[rev-vdW-DF2] cyclopentadienyl (Cp) adlayer on Mo(321), 1.11 nm² cell (remark: a forced packing, past saturation): work function at an adsorbate density of 4.5 nm⁻² = 3.94 eV, mean Bader partial charge summed over each adsorbate, at 4.5 adsorbates per square nanometer = -0.91 e, work function at an adsorbate density of 5.4 nm⁻² = 4.10 eV, mean Bader partial charge summed over each adsorbate, at 5.4 adsorbates per square nanometer = -0.89 e
[HSE06 on r2SCAN geometries] underdense amorphous InGaZnO4 of density 5.24 g/cm³, In atom (bonded to 4 O and 1 H; to 5 O without the defect; 1.86 Å from the defect) at an O vacancy holding one H (charge +1; as H on metal; the missing O was bonded to 1 In and 2 Zn; nearest metals In at 1.9 Å, Zn at 2.2 Å, Zn at 2.3 Å, Zn at 3.3 Å and In at 4.1 Å) (remark: such values missed their lab check, which had only other elements; a learned potential made the glass; includes a lasting rearrangement of the glass; the sign means little, as η is near 1): C_Q(¹¹⁵In) = 117 MHz